Computed values

rev-vdW-DF2 run on the reaction CH3C(CH)C(CH2)CH3* + O* → CH3C(C)C(CH2)CH3* + OH* on Ru(0001) finished: breaking C-H bond distance at the TS = 1.51 Å, H-O bond length in the transition state (forming bond) = 1.29 Å, abs(ν_imag) at the TS, rigid slab = 1605 cm^-1, net Bader charge on the adsorbate in the activated complex = -1.33 e, zero-point energy correction to the forward activation energy = -0.13 eV
rev-vdW-DF2 run on the reaction CH2CCHCH* → CH2CCHC* + H* on Rh(111) finished: breaking C-H bond distance at the TS = 1.58 Å, abs(ν_imag) at the TS, rigid slab = 786 cm^-1, net Bader charge on the adsorbate in the activated complex = -0.47 e, zero-point energy correction to the forward activation energy = -0.13 eV
rev-vdW-DF2 run on CH3C(O)CHCCHCH* + O* → CH3C(O)CHCCHC* + OH* step on the (111) surface of Ir finished: breaking C-H bond distance at the TS = 1.41 Å, H-O bond length in the transition state (forming bond) = 1.24 Å, abs(ν_imag) at the TS, rigid slab = 1580 cm^-1, net Bader charge on the adsorbate in the activated complex = -1.23 e, zero-point energy correction to the forward activation energy = -0.16 eV
rev-vdW-DF2 run on bond scission of adsorbed CH3CHOH that gives CH2CHOH* and H* on molybdenum (110) finished: breaking C-H bond distance at the TS = 1.55 Å, abs(ν_imag) at the TS, rigid slab = 942 cm^-1, net Bader charge on the adsorbate in the activated complex = -0.63 e, zero-point energy correction to the forward activation energy = -0.15 eV
rev-vdW-DF2 run on reaction cod* → cyclo[CH2CH2CHCHCH2CHCHCH]* + H* on Cu(111), cod: 1,5-cyclooctadiene finished: breaking C-H bond distance at the TS = 1.67 Å, abs(ν_imag) at the TS, rigid slab = 967 cm^-1, net Bader charge on the adsorbate in the activated complex = -0.21 e, zero-point energy correction to the forward activation energy = -0.18 eV
rev-vdW-DF2 run on reaction Rh(acac)2* → Rh(CH3C(O)CHC(CH2)O)(acac)* + H* on Si-terminated MnP-type RhSi(011) (axes b < a < c), acac: acetylacetonate finished: breaking C-H bond distance at the TS = 1.51 Å, abs(ν_imag) at the TS, rigid slab = 959 cm^-1, net Bader charge on the adsorbate in the activated complex = -2.13 e, zero-point energy correction to the forward activation energy = -0.16 eV
rev-vdW-DF2 run on hydrogen transfer from adsorbed CH3CH2CH3 to the Si-terminated (10-11) surface of hexagonal MoSi2 to form adsorbed CH3CH2CH2 finished: breaking C-H bond distance at the TS = 1.67 Å, abs(ν_imag) at the TS, rigid slab = 593 cm^-1, net Bader charge on the adsorbate in the activated complex = -0.46 e, zero-point energy correction to the forward activation energy = -0.15 eV
rev-vdW-DF2 run on elementary step CH2NH2* → CHNH2* + H* on β-Mo2N(001) (Mo/N termination) finished: breaking C-H bond distance at the TS = 1.67 Å, abs(ν_imag) at the TS, rigid slab = 792 cm^-1, net Bader charge on the adsorbate in the activated complex = -0.68 e, zero-point energy correction to the forward activation energy = -0.15 eV